[DFT-r2SCAN] a-In-Ga-O (In:Ga = 2:1) containing an H_i defect, charge +1, as a hydroxyl whose O is bonded to In at 2.17 Å, In at 2.20 Å, In at 2.44 Å, with the next O 1.54 Å from H (remark: a learned potential made the glass; this method's wavenumbers just missed their lab check): harmonic O-H stretch wavenumber = 2665 cm-1, O-H bond length = 1.020 Å, Bader charge of H = 0.63 e
[r²SCAN with HSE06 band edges] alpha-Si3N4, rhodium replacing silicon, on the 6c site with 4 N neighbours at a mean 1.74 Å, in the growth that favours it most, with chemical potentials relative to the elements of -0.37 eV for Rh and -1.6 eV for Si (remark: an unsure finite-size correction; not checked against measurements): formation energy with Fermi level at valence band top (charge -4) = 22.69 eV, formation energy with Fermi level at valence band top (charge -5) = 28.47 eV
[BEEF-vdW on rescaled rev-vdW-DF2 geometries] Cl in place of one Ti atom 5.1 Å below the Si/Ti-terminated Ti5Si3(0001) surface, Cl relaxes off the site (remark: the same calculation in rev-vdW-DF2 missed its lab check on pure metals; not fully relaxed): substitution energy (Cl taken from gaseous HCl minus ½ H2, Ti returned to solid Ti) = 2.30 eV
[ωB97X-D3(BJ)] transition state for the gas-phase silylation reaction ZrCl4 + SiHCl3 → Zr(SiCl3)Cl3 + HCl, singlet path: Zr-Cl distance (breaking bond) = 2.64 Å, Zr-Cl Mayer bond order (breaking bond) = 0.50, H-Si distance (breaking bond) = 1.97 Å, H-Si Mayer bond order (breaking bond) = 0.23, Zr-Si distance (forming bond) = 2.80 Å, Zr-Si Mayer bond order (forming bond) = 0.52
[rev-vdW-DF2] dissociation of adsorbed Cu(C2H5) into Cu* and C2H5* on Cu(111): Cu-C distance in the transition state (breaking bond) = 2.75 Å, magnitude of the transition state's imaginary frequency (rigid slab) = 43 cm-1, net Bader charge on the adsorbate in the transition state = -0.14 e, zero-point correction to the forward barrier = -0.03 eV
[PBE0-D3(BJ)] gas-phase reaction Ti(OMe)4 + SiH4 → TiH(OMe)3 + SiH3(OMe) (remark: not checked against measurements; the saddle lies below the separated products; a lower saddle may have been missed): activation enthalpy at 298 K (one step, from separated reactants) = 44.0 kJ/mol, activation entropy at 298 K and 1 bar (one step, from separated reactants) = -166 J/(mol K)
[DFT-r2SCAN] melt-quenched amorphous InGaZnO4 (quench rate 270 K/ps), O atom (bonded to 1 In and 2 Ga; 2.84 Å from the defect) at interstitial H (charge +1; as a hydroxyl; nearest metals Ga at 2.5 Å, Zn at 2.5 Å, Ga at 2.7 Å, Ga at 3.4 Å and In at 3.4 Å) (remark: such values missed their lab check; a learned potential made the glass): quadrupole coupling C_Q of ¹⁷O = 5.16 MHz, field-gradient asymmetry η = 0.70
[PBE0-D3(BJ)] gaseous MgPhCl: Mg-C distance (centre to ligand) = 2.062 Å, Mg-Cl distance (centre to ligand) = 2.188 Å, intrinsic atomic orbital charge on the central Mg = 1.49 e, Bader charge on the central Mg = 1.63 e
[LAK on r²SCAN+rVV10 geometries] 2H-MoS2 (space group P63/mmc) with P replacing 2.08% of the S atoms (7.7×10²⁰ cm⁻³), bulk layered crystal, periodic array of neutral dopants, at the undoped r2SCAN+rVV10 lattice, no spin-orbit coupling (remark: not checked against measurements): calculated band gap of the undoped host = 1.080 eV
[LC-ωPBE + transition-state theory with a kT/h prefactor] silicon dangling bond with two Si neighbors and one O neighbor, near the interface between Si(001) and HfSiO4, 0.6 Å into the Si from interface 2, the lower (001) face of Si against HfSiO4, total charge 0, reaction: Si• + HF → Si-F + H (remark: one path at one site in one model; the released atom ends up bonded, not free; an end point may not be fully relaxed; more than one step, with one saddle converged; not checked against measurements): log10 of the zero-point-corrected reverse rate per second (at 125 °C) = -14.9, log10 of the zero-point-corrected reverse rate per second (at 400 °C) = -3.3
[r²SCAN with spin–orbit coupling + Boltzmann transport with a constant mean free path] α-NaHg, r2SCAN structure, axes c < a < b (remark: the same calculation in r2SCAN missed its lab check; so anisotropic that a polycrystal's value can lie far from the mean): apparent carrier density from the size of the mean Hall coefficient at 295 K = 2.71 ×10²² cm⁻³, Hall mobility at 295 K per nm of mean free path = 1.11 cm²/(V s)
[RPBE//r²SCAN+rVV10] silylated a-SiO2 (OSiMe3: 2.1 nm⁻², OH: 2.1 nm⁻²), etch step (*O)3Si(OH) + H2O(g) → (*O)2Si(OH)2 + *OH (H2O breaking the Si-O back bond), at the Si that starts bonded to O at 1.60, O at 1.61, O at 1.62 and O at 1.65 Å, whose 1.65 Å bond breaks, 1.45 nm² cell (remark: r2SCAN+rVV10 missed its lab check on barriers; a higher saddle may lie on the way; one patch of a glass that a learned potential made; one site of one small amorphous model): activation barrier (from the adsorbed state) = 1.41 eV, transition-state energy (relative to the separated reactants) = 1.41 eV, reverse barrier = 1.26 eV
[LDA on r²SCAN geometries] Al in Fm-3m, inclusion of four hexagonally stacked layers on (111), both faces together (remark: not checked against measurements): fault energy = 297 mJ/m²
[LAK on r²SCAN geometries] amorphous In-Ga-Zn oxide (In:Ga:Zn = 2:2:1), Ga atom (bonded to 4 O; 3.42 Å from the defect) at interstitial H (charge +1; as a hydroxyl; nearest metals Zn at 2.4 Å, In at 2.4 Å, Zn at 2.6 Å, Ga at 2.7 Å and Zn at 2.9 Å) (remark: such values missed their lab check; a learned potential made the glass): quadrupole coupling C_Q of ⁷¹Ga = 31.3 MHz
[HSE06 ΔSCF] SiO2 on Si3N4, N atom (bonded to 3 Si at 1.70 to 1.82 Å; 5.8 Å into the amorphous Si3N4 from the interface) in a stack (remark: atoms' shifts narrowly missed their lab check; one small model of the interface): core-level N 1s binding-energy shift (relative to the mean line inside the amorphous Si3N4) = 0.35 eV
[transition-state theory on rev-vdW-DF2//r²SCAN+rVV10] bare (100) face of TiN, reaction MoCl5 → MoCl5* (between the inhibitors) at a full inhibitor layer of benzotriazole (bound by benzotriazole → C6H4N3* + ½ H2; 5.0 per nm²), less one molecule per cell,, 1.78 nm² cell, gas at 10 Pa (remark: not checked against measurements; from a constrained structure, not a true saddle; its electronic state is in doubt; the adsorbed precursor is ionized, so this holds only at about one per cell; the top may be a constrained point on the way into the layer; with estimated vibrations): Arrhenius activation energy of the reaction from the adsorbed state (400 °C) = 1.72 eV, log10 of the rate constant of the reaction from the adsorbed state in s⁻¹ (400 °C) = -0.7, log10 of the forward rate per site in s⁻¹, ignoring the reverse reaction (400 °C) = -7.7
[ωB97M-V/SMD//B3LYP-D4] aqueous Si(SiH3)3–Cl + F⁻ reaction (Si–Cl scission, cluster model of Si after halogen etching), 2 further explicit waters, etchant at 1 mol/L, associative path (remark: this method missed its lab check; rough, as its top isn't a saddle): gas-phase electronic part of the Gibbs energy barrier at 25 °C = 117.1 kJ/mol, continuum solvation part of the Gibbs energy barrier at 25 °C = -63.9 kJ/mol, zero-point part of the Gibbs energy barrier at 25 °C = -5.1 kJ/mol, thermal enthalpy part of the Gibbs energy barrier at 25 °C = 1.7 kJ/mol, entropic (-TΔS) part of the Gibbs energy barrier at 25 °C = -6.9 kJ/mol
[r²SCAN-D4//ωB97X-D3(BJ)] gaseous ZrCl(OEt), name: chloro(ethoxo)zirconium (remark: the singlet is spin-contaminated, so the true gap may differ much; a ground state's spin is unsure): electronic energy of the singlet relative to the triplet = 0.12 eV
[RPBE//rev-vdW-DF2] CO2(ads) → CO(ads) + O(ads) on Ru(10-15) at an O precoverage of 8.9 nm⁻², 1.35 nm² cell (remark: not checked against measurements; the layer rearranges into a higher form than its reference, and a lower one may exist; the search may have missed a lower arrangement of the layer): reaction energy (each species adsorbed separately) = 0.66 eV
[PBEsol ΔSCF on r²SCAN geometries] amorphous Al2O3 between Pt(111) electrodes, Pt atom (bonded to 9 Pt at 2.70 to 2.92 Å; in the electrode's outer plane) in a stack (remark: atoms' shifts narrowly missed their lab check; one small model of the interface): core-level Pt 4f binding-energy shift (relative to the mean line inside the electrode) = -0.46 eV, initial-state part of the Pt 4f shift (relative to the mean line inside the electrode) = -0.50 eV, final-state (screening) part of the Pt 4f shift (relative to the mean line inside the electrode) = 0.04 eV
[rev-vdW-DF2] PF2 adsorbed on the (110) facet of Mo3Si with Si as the terminating layer: shortest bond from adsorbate P to surface Mo = 2.44 Å, shortest bond from adsorbate P to surface Si = 2.66 Å, F-P bond length within the adsorbate = 1.63 Å
[HSE06 on r²SCAN geometries] amorphous In-Zn oxide (In:Zn = 1:1), O atom (bonded to 3 In and 1 Zn at 2.02 to 2.19 Å), defect-free, quenched sample 3 (remark: such values missed their lab check; a learned potential made the glass): quadrupole coupling C_Q of ¹⁷O = -3.17 MHz
[r²SCAN+rVV10] bare Si(001)-2×1 surface, reaction H2Se(g) → SeH* + H* (dissociative adsorption) at neighbouring atoms of two dimers in one row (bare Si and bare Si), 2.36 nm² cell (remark: a state with two lone dangling bonds may have a lower, spin-polarized form): zero-point correction to the reaction energy (from the separated reactants to the product) = 0.08 eV
[DFT-HSE06] N on O's site in amorphous In-Zn oxide (In:Zn = 2:1), at an O site originally bonded to In at 2.10 Å, In at 2.18 Å, In at 2.26 Å, In at 2.26 Å, Fermi level at the conduction band minimum, against ½N2 and ½O2 (remark: a learned potential made the glass; not checked against measurements, and a related check on crystals missed; a single hole may be bound too weakly; one site in one model): formation energy (charge 0) = 4.90 eV